Simulation summary

* CuZnRhO4 (space group Imma), substitutional cadmium impurity at the zinc site, 1 in 4: MACE-MPA-0 (machine-learned potential) substitutional energy 0.79 eV
* Pt2Ga2Al (space group P-3m1), substitutional tin impurity at the gallium site, 1 in 18: r2SCAN-L (remark: doubtful: it includes the strain energy of another functional's geometry) substitutional energy 0.73 eV
* Nb2VAu2 (space group I4/mmm), Mn substituting for V, 1 in 5: PET-OMat-S (machine-learned potential) substitutional energy 0.29 eV
* TiW2NbSe8 (space group P-6m2), substitutional tantalum impurity at the tungsten site, 1 in 8: MACE-MPA-0 (machine-learned potential) (remark: doubtful: it includes the strain energy of another functional's geometry) substitutional energy -0.84 eV
* Sr3TiFe2O9 (space group P-3m1), substitutional ruthenium impurity at the iron site, 1 in 6: PBEsol substitutional energy 0.93 eV
* Sr2Pd5P2 (space group P4/mmm), substitutional barium impurity at the strontium site (16-fold site), 1 in 8: PET-OMat-S (machine-learned potential) substitutional energy -1.00 eV
* Ti2PdNiSi4 (space group Pm), substitutional tungsten impurity at the titanium site (7-fold site), 1 in 8: PBEsol substitutional energy 2.06 eV
* alpha-Ti3C2Si, substitutional palladium impurity at the silicon site, 1 in 8: PET-MAD-S 1.6 (machine-learned potential) substitutional energy 0.26 eV
* Nb2Pd9Bi (space group P4/mmm), Ta substituting for Nb, 1 in 4: r²SCAN substitutional energy -0.19 eV
* AlB2P3 (space group P3m1), Si substituting for P (site 4 of 6), 1 in 18: HSE06 substitutional energy 2.01 eV
* NiCuIn3 (space group P3m1), substitutional zinc impurity at the indium site (next to 3 Cu, 6 In and 2 Ni), 1 in 18: PBEsol substitutional energy -0.11 eV
* HfZrMoN3 (space group P-6m2), substitutional niobium impurity at the zirconium site (site 1 of 2), 1 in 8: BEEF-vdW (remark: doubtful: it includes the strain energy of another functional's geometry) substitutional energy 0.90 eV
* ZrTi2V3C6 (space group C2/m), Mo substituting for Ti, 1 in 4: HSE06 (remark: doubtful: it includes the strain energy of another functional's geometry) substitutional energy 2.15 eV
* L12 CrPd3, substitutional cobalt impurity at the chromium site, 1 in 8: PBEsol substitutional energy 0.86 eV
* YB6 (space group Pm-3m), Pd substituting for Y, 1 in 4: r²SCAN (remark: doubtful) substitutional energy 3.92 eV
* Ca2RuIr3Si4 (space group P-4m2), Sr substituting for Ca, 1 in 8: r2SCAN+SOC substitutional energy 0.44 eV